We ran PET-MAD-S 1.6+D3(BJ) (machine-learned potential) on Ga6AsP3Sb2 [P1] and found that its volume is 22.9 Å^3/atom.